Computed values

| Crystal | Space group | System | Theory | Remark | Anisotropic part (A∥ − A_iso)/2 of the ⁶³Cu hyperfine interaction [MHz] |
|---|---|---|---|---|---|
| 3C-SiC | F-43m | Cu substitutional on Si (CuSi), 3C polytype, charge -1, spin 1, about C3v symmetry, nucleus: Cu with 4 C at 1.99 to 2.02 Å, part of the defect and with the most spin | r²SCAN on HSE06 geometries | transition-metal guests' couplings missed their lab check; the orbital term is left out, and may be large | -46.2 |